additional CH3 adsorbed on Al/Sc-terminated Al3Sc(111) precovered with 8.6 CH3 per square nanometre, lateral cell area: 1.16 nm²
functional: rev-vdW-DF2
shortest bond from adsorbate C to surface Al: 2.11 Å
shortest bond from adsorbate C to surface Sc: 2.68 Å
longest C-H bond length within the adsorbate: 1.10 Å

Al(CH3CH(CH2)CH3)3F adsorbed at the Al termination of D0₂₃ ZrAl3(110)
functional: rev-vdW-DF2
shortest bond from adsorbate C to surface Al: 2.48 Å
shortest bond from adsorbate F to surface Al: 1.81 Å
longest Al-C bond length within the adsorbate: 2.06 Å
longest C-C bond length within the adsorbate: 1.54 Å
Al-F bond length within the adsorbate: 1.88 Å